DFT results

MgCd<sub>2</sub>S<sub>3</sub> (space group P-3m1, trigonal), (10-10) surface, film thickness 6.5 Å by r2SCAN meta-GGA → E<sub>surf</sub> 0.98 J/m²